Calculated properties

LDA gives TiCoAl2 [P4/mmm, No. 123] (remark: without LO-TO splitting) a highest Γ-point phonon frequency of 428 cm⁻¹.

r²SCAN+D3(BJ) predicts that AlAsSiSe [P3m1, No. 156] has a lowest zone-centre optic mode frequency (negative when imaginary) of 69.83 cm⁻¹.

BEEF-vdW predicts that HfNb3N4 [I4/mmm] has an electronic DOS in a window of about ±0.2 eV centered on the Fermi energy of 0.493 states/eV per atom.

r²SCAN+rVV10 gives HfPtSe3Te [P3m1, No. 156] a computed energy band gap of 0.16 eV.

MS-PBEl predicts that MoWSi2C4 [P3m1] has a ΔE_f of 0.25 eV/atom.

r2SCAN gives Ga2AlBi3 [Pmm2, No. 25] a ΔE_f of -0.01 eV/atom.

WC predicts that ReFePd [P3m1, No. 156] (remark: not the ground state; doubtful) has an electronic DOS in a window of about ±0.2 eV centered on the Fermi energy of 0.989 states/eV per atom and a Fermi velocity averaged over the Fermi surface of 3.754 10⁵ m/s.

WC gives Mn2Co3Al [Cmmm, No. 65] a computed energy band gap of 0.00 eV.

PBEsol predicts that AuMg3Zn2 [Amm2, No. 38] has a Θ_D (elastic) of 298.8 K.

HSE06 predicts that Sr2SiO4 [Fddd, No. 70] has an electron effective mass of 0.43 m_0.

PBEsol gives VSe [P63/mmc] (+1% uniaxial strain along [0001]) (remark: not the ground state; without LO-TO splitting) a highest Γ-point phonon frequency of 253 cm⁻¹.

PET-MAD-S 1.6 (machine-learned potential) gives ordered Ga0.25Al0.75As0.75Sb0.25 [P3m1, No. 156] (+2.4% biaxial strain in the (0001) plane) a lowest zone-centre optic mode frequency (negative when imaginary) of 48.16 cm⁻¹.

rev-vdW-DF2 gives SrAgI3Br3 [P1, No. 1] (remark: doubtful: it includes the strain energy of another functional's geometry) a ΔE_f of -1.04 eV/atom.

PBEsol gives CaYS2 [P4/mmm, No. 123] an elastic stiffness constant C13 of 21.12 GPa, an elastic stiffness constant C33 of 208.4 GPa, an elastic stiffness constant C44 of 37.62 GPa, a Hill-averaged Poisson ratio of 0.236, a speed of sound (longitudinal, polycrystalline) of 6.351 km/s and a polycrystalline shear wave velocity of 3.734 km/s.

HSE06 predicts that Cu2In4SbPTe4 [C222, No. 21] has a computed energy band gap of 0.72 eV.

PBEsol predicts that TiRuAl2 [P4/mmm] has a Θ_D (elastic) of 522.0 K.